DFT results

formula; system; functional; remark; ¹⁷O quadrupole coupling C_Q (eQV_zz/h) [MHz]
amorphous InGaZnO4 (cooled at 270 K/ps); "O atom (bonded to 1 Ga and 2 Zn; 2.78 Å from the defect) at an O vacancy holding one H (charge -1; as H on metal; the missing O was bonded to 1 In, 1 Ga and 2 Zn; nearest metals Ga at 1.9 Å, In at 2.2 Å, Zn at 2.2 Å, Zn at 2.7 Å and Zn at 3.6 Å)"; LAK on r2SCAN geometries; "such values missed their lab check; a learned potential made the glass; it may ionize in a larger cell; metals trap two of the electrons, and in HSE06 such forms are almost never as stable as charge +1"; 4.79
amorphous In-Ga oxide (In:Ga = 3:1); O atom (bonded to 2 In and 1 Ga at 1.83 to 2.09 Å), defect-free, quenched sample 1; HSE06 on r2SCAN geometries; "such values missed their lab check; a learned potential made the glass"; 5.60
amorphous indium gallium zinc oxide with an atomic ratio of In:Ga:Zn = 2:1:1; O atom (bonded to 1 In and 3 Zn at 1.99 to 2.22 Å), quenched sample no. 6, free of defects; HSE06 on r2SCAN geometries; "such values missed their lab check; a learned potential made the glass"; -1.90
amorphous indium gallium zinc oxide with an atomic ratio of In:Ga:Zn = 3:1:2; "O atom (bonded to 1 In, 1 Ga and 2 Zn; 2.70 Å from the defect) at interstitial H (charge -1; as H on metal; nearest metals Zn at 1.7 Å, In at 1.9 Å, In at 2.8 Å, Zn at 3.0 Å and Zn at 3.2 Å)"; LAK on r2SCAN geometries; "such values missed their lab check; a learned potential made the glass; usually not the lowest form at this charge; includes a lasting rearrangement of the glass"; -2.11